First-principles data

Task: estimate the r2SCAN result for triclinic Ba2Cu2F7 in P-1.
Answer: bulk modulus 40 GPa